Simulation summary

Crystal; Case; Theory; Result
dimerized Si(100)-(2×1) with one terminal Si-H bond per dimer atom; etch step (*Si)2(*SiH)Si(NH2) + HF(g) → (*Si)2SiF(NH2) + *SiH2 (HF breaking the Si-Si dimer bond), 1.18 nm² cell; r²SCAN+rVV10; "change in the cell's outward dipole (at the transition state, from the surface before the step) -0.15 e Å; Hirshfeld charge of the reacting F atom (at the transition state) -0.17 e; Hirshfeld charge of the reacting H atom (at the transition state) 0.04 e; change in the cell's outward dipole (with the products adsorbed, from the surface before the step) -0.11 e Å"
α-quartz SiO2(0001) with 9.7 F per nm²; etch step (*O)2SiF2 + COF2(g) → (*O)SiF3 + *OCOF (COF2 breaking the Si-O back bond), 1.44 nm² cell; r²SCAN+rVV10; change in the cell's outward dipole (with the products adsorbed, from the surface before the step) -0.11 e Å